Calculated properties

formula  case  method  remark  result
non-crystalline In–Ga–Zn oxide with [In]:[Ga]:[Zn] = 3:2:1  In atom (bonded to 5 O and 1 H; to 6 O without the defect; 2.29 Å from the defect) at an O vacancy holding two H (charge +2; as one H on metal and a hydroxyl; the missing O was bonded to 2 In and 2 Ga; nearest metals Ga at 1.7 Å, In at 2.3 Å, In at 2.4 Å, Ga at 2.6 Å and In at 3.5 Å)  LAK on r2SCAN geometries  such values missed their lab check, which had only other elements; a learned potential made the glass  ¹¹⁵In NQCC (C_Q) 292 MHz
non-crystalline In–Ga–Zn oxide with [In]:[Ga]:[Zn] = 3:1:1  In atom (bonded to 5 O; 3.99 Å from the defect) at an O vacancy holding one H (charge -1; as H on metal; the missing O was bonded to 4 In; nearest metals In at 2.2 Å, In at 2.3 Å, In at 2.5 Å, In at 2.6 Å and Ga at 3.5 Å)  LAK on r2SCAN geometries  such values missed their lab check, which had only other elements; a learned potential made the glass; it may ionize in a larger cell; metals trap two of the electrons, and in HSE06 such forms are almost never as stable as charge +1  ¹¹⁵In NQCC (C_Q) 165 MHz
amorphous In-Ga oxide (In:Ga = 1:5)  In atom (neighbours O at 2.08, 2.10, 2.18 and 2.20 Å; H at 1.76 Å; nearest metal Ga at 2.98 Å; 1.76 Å from the defect) at interstitial H (charge -1; as H on metal; nearest metals In at 1.8 Å, Ga at 2.5 Å, Ga at 2.7 Å, Ga at 2.9 Å and Ga at 3.0 Å)  LAK on r2SCAN geometries  such values missed their lab check, which had only other elements; a learned potential made the glass; usually not the lowest form at this charge; the sign means little, as η is near 1  ¹¹⁵In NQCC (C_Q) 404 MHz; asymmetry ηQ of the quadrupole coupling tensor 0.97
a-InZnO (In:Zn = 2:1)  In atom (bonded to 6 O; 2.96 Å from the defect) at interstitial H (charge +1; as a hydroxyl; nearest metals Zn at 2.4 Å, In at 2.6 Å, In at 2.8 Å, In at 2.9 Å and In at 3.0 Å)  r²SCAN  such values missed their lab check, which had only other elements; a learned potential made the glass; the structure isn't a minimum in HSE06  ¹¹⁵In NQCC (C_Q) -216 MHz; asymmetry ηQ of the quadrupole coupling tensor 0.08
non-crystalline In–Ga–Zn oxide with [In]:[Ga]:[Zn] = 1:4:1  In atom (bonded to 5 O; 3.03 Å from the defect) at interstitial H (charge +1; as a hydroxyl; nearest metals Ga at 2.5 Å, Ga at 2.5 Å, Ga at 2.8 Å, Ga at 2.8 Å and In at 3.0 Å)  HSE06 on r2SCAN geometries  such values missed their lab check, which had only other elements; a learned potential made the glass  ¹¹⁵In NQCC (C_Q) 329 MHz
a-InZnO (In:Zn = 1:2)  In atom (bonded to 5 O; 2.88 Å from the defect) at interstitial H (charge -1; as a hydroxyl; nearest metals Zn at 2.5 Å, Zn at 2.5 Å, In at 2.7 Å, In at 2.9 Å and Zn at 3.0 Å)  HSE06 on r2SCAN geometries  such values missed their lab check, which had only other elements; a learned potential made the glass; it may ionize in a larger cell; metals trap two of the electrons, and in HSE06 such forms are almost never as stable as charge +1; includes a lasting rearrangement of the glass  ¹¹⁵In NQCC (C_Q) 118 MHz
a-InZnO (In:Zn = 5:1)  In atom (bonded to 4 O and 1 H; to 4 O without the defect; 1.94 Å from the defect) at interstitial H (charge -1; as H on metal; nearest metals In at 1.8 Å, In at 1.9 Å, In at 2.1 Å, Zn at 3.1 Å and In at 3.4 Å)  LAK on r2SCAN geometries  such values missed their lab check, which had only other elements; a learned potential made the glass; the structure isn't a minimum in HSE06; usually not the lowest form at this charge  ¹¹⁵In NQCC (C_Q) -185 MHz
a-InGaO (In:Ga = 3:1)  In atom (bonded to 4 O; 3.21 Å from the defect) at an O vacancy (charge 0; the missing O was bonded to 2 In and 1 Ga; nearest metals In at 1.6 Å, Ga at 1.6 Å, In at 2.3 Å, In at 3.2 Å and Ga at 3.5 Å)  LAK on r2SCAN geometries  such values missed their lab check, which had only other elements; a learned potential made the glass  ¹¹⁵In NQCC (C_Q) -206 MHz
amorphous In-Ga-Zn oxide (In:Ga:Zn = 10:1:1)  In atom (bonded to 6 O at 2.14 to 2.31 Å) (the higher in coupling of 2 such), defect-free, quenched sample 7  LAK on r2SCAN geometries  such values missed their lab check, which had only other elements; a learned potential made the glass  ¹¹⁵In NQCC (C_Q) 243 MHz
amorphous In2O3  In atom (bonded to 5 O and 1 H; to 6 O without the defect; 2.13 Å from the defect) at an O vacancy holding two H (charge +2; as one H on metal and a hydroxyl; the missing O was bonded to 4 In; nearest metals In at 2.0 Å, In at 2.3 Å, In at 2.4 Å, In at 2.9 Å and In at 4.0 Å)  HSE06 on r2SCAN geometries  such values missed their lab check, which had only other elements; a learned potential made the glass  ¹¹⁵In NQCC (C_Q) -247 MHz
amorphous InGaZnO4  In atom (bonded to 5 O; 3.89 Å from the defect) at an O vacancy with one H 2.2 Å away (charge -1; as H on metal; the missing O was bonded to 1 In, 1 Ga and 1 Zn; the metals nearest to the vacant site are In at 1.6 Å, Ga at 1.7 Å, Zn at 2.5 Å, Zn at 2.7 Å and Ga at 3.7 Å)  HSE06 on r2SCAN geometries  such values missed their lab check, which had only other elements; a learned potential made the glass; metals trap two of the electrons, and in HSE06 such forms are almost never as stable as charge +1  ¹¹⁵In NQCC (C_Q) -171 MHz
non-crystalline In–Ga–Zn oxide with [In]:[Ga]:[Zn] = 2:3:1  In atom (neighbours O at 2.00, 2.11, 2.13, 2.30 and 2.36 Å; nearest metal Ga at 3.03 Å; 2.39 Å from the defect) at an O vacancy (charge +2; the missing O was bonded to 2 In and 2 Ga; nearest metals Ga at 2.2 Å, In at 2.4 Å, In at 2.5 Å, Ga at 3.0 Å and Ga at 3.3 Å)  LAK on r2SCAN geometries  such values missed their lab check, which had only other elements; a learned potential made the glass  ¹¹⁵In NQCC (C_Q) 212 MHz; asymmetry ηQ of the quadrupole coupling tensor 0.54
a-InGaO (In:Ga = 1:1)  In atom (bonded to 5 O at 2.06 to 2.35 Å), non-defective cell, melt-quench realization 5  LAK on r2SCAN geometries  such values missed their lab check, which had only other elements; a learned potential made the glass  ¹¹⁵In NQCC (C_Q) 137 MHz
non-crystalline In–Ga–Zn oxide with [In]:[Ga]:[Zn] = 1:1:2  In atom (bonded to 5 O; 3.01 Å from the defect) at interstitial H (charge -1; as H on metal; nearest metals Zn at 1.7 Å, Zn at 1.8 Å, Zn at 2.8 Å, Zn at 3.0 Å and In at 3.0 Å)  r²SCAN  such values missed their lab check, which had only other elements; a learned potential made the glass; usually not the lowest form at this charge  ¹¹⁵In NQCC (C_Q) 297 MHz; asymmetry ηQ of the quadrupole coupling tensor 0.71
amorphous In-Ga oxide (In:Ga = 2:1)  In atom (bonded to 6 O at 2.12 to 2.57 Å), defect-free, quenched sample 4  r2SCAN with semicore states  such values missed their lab check, which had only other elements; a learned potential made the glass  ¹¹⁵In NQCC (C_Q) 200 MHz
non-crystalline In–Ga–Zn oxide with [In]:[Ga]:[Zn] = 5:1:3  In atom (bonded to 5 O; 3.61 Å from the defect) at an O vacancy (charge +2; the missing O was bonded to 2 In and 2 Zn; nearest metals In at 2.1 Å, Zn at 2.2 Å, In at 2.6 Å, Zn at 2.8 Å and In at 3.4 Å)  r²SCAN  such values missed their lab check, which had only other elements; a learned potential made the glass  ¹¹⁵In NQCC (C_Q) 124 MHz; asymmetry ηQ of the quadrupole coupling tensor 0.42
amorphous In-Ga oxide (In:Ga = 1:2)  In atom (neighbours O at 2.08, 2.10, 2.14, 2.14 and 2.45 Å; nearest metal Ga at 2.99 Å; 2.11 Å from the defect) at an O vacancy (charge +2; the missing O was bonded to 2 In and 1 Ga; nearest metals In at 2.1 Å, Ga at 2.2 Å, In at 2.5 Å, In at 2.9 Å and In at 3.1 Å)  HSE06 on r2SCAN geometries  such values missed their lab check, which had only other elements; a learned potential made the glass; includes a lasting rearrangement of the glass  ¹¹⁵In NQCC (C_Q) 372 MHz; asymmetry ηQ of the quadrupole coupling tensor 0.15
a-InZnO (In:Zn = 1:1)  In atom (bonded to 5 O at 2.06 to 2.33 Å), non-defective cell, melt-quench realization 7  LAK on r2SCAN geometries  such values missed their lab check, which had only other elements; a learned potential made the glass; the sign means little, as η is near 1  ¹¹⁵In NQCC (C_Q) -164 MHz
a-InZnO (In:Zn = 1:3)  In atom (bonded to 5 O; 2.69 Å from the defect) (the lower in coupling of 2 such) at interstitial H (charge +1; as a hydroxyl; nearest metals Zn at 2.4 Å, Zn at 2.5 Å, In at 2.6 Å, In at 2.7 Å and In at 2.7 Å)  LAK on r2SCAN geometries  such values missed their lab check, which had only other elements; a learned potential made the glass; the sign means little, as η is near 1  ¹¹⁵In NQCC (C_Q) -178 MHz
non-crystalline In–Ga–Zn oxide with [In]:[Ga]:[Zn] = 4:1:1  In atom (bonded to 6 O; 3.60 Å from the defect) at an O vacancy holding one H (charge -1; as H on metal; the missing O was bonded to 3 In; nearest metals In at 1.4 Å, In at 2.2 Å, In at 2.6 Å, In at 3.6 Å and Ga at 3.8 Å)  r²SCAN  such values missed their lab check, which had only other elements; a learned potential made the glass; metals trap two of the electrons, and in HSE06 such forms are almost never as stable as charge +1; includes a lasting rearrangement of the glass  ¹¹⁵In NQCC (C_Q) 197 MHz; asymmetry ηQ of the quadrupole coupling tensor 0.72
non-crystalline In–Ga–Zn oxide with [In]:[Ga]:[Zn] = 2:1:1  In atom (bonded to 6 O at 2.16 to 2.36 Å), non-defective cell, melt-quench realization 8  r2SCAN with semicore states  such values missed their lab check, which had only other elements; a learned potential made the glass  ¹¹⁵In NQCC (C_Q) -193 MHz
non-crystalline In–Ga–Zn oxide with [In]:[Ga]:[Zn] = 2:1:2  In atom (with a share of the trapped electrons; neighbours O at 2.16, 2.27, 2.27 and 2.36 Å; nearest metal In at 3.04 Å; 1.6 Å from the defect) at an O vacancy with one H 2.3 Å away (charge -1; as H on metal; the missing O was bonded to 2 In and 1 Zn; the metals nearest to the vacant site are In at 1.6 Å, In at 1.8 Å, Zn at 2.3 Å, Zn at 2.8 Å and Zn at 3.3 Å)  LAK on r2SCAN geometries  such values missed their lab check, which had only other elements; a learned potential made the glass; metals trap two of the electrons, and in HSE06 such forms are almost never as stable as charge +1  ¹¹⁵In NQCC (C_Q) -162 MHz; asymmetry ηQ of the quadrupole coupling tensor 0.42